1. rhombohedral LaAlO3, Pd-for-La substitution: hybrid DFT (HSE06) (remark: less sure for a partly filled d or f shell; r2SCAN misplaces the host's 4f levels; the host's gap may be too narrow) ε(-2/-3) − Ev 4.03 eV, Ec − ε(-2/-3) 1.45 eV
2. m-ZrO2, interstitial C atom, net spin 1 μB at charge -1 and 0 μB at charge -2, in a metastable form at charge -2: hybrid DFT (HSE06) (remark: one charge is never the lowest (negative U)) ε(-1/-2) − Ev 3.69 eV, Ec − ε(-1/-2) 1.60 eV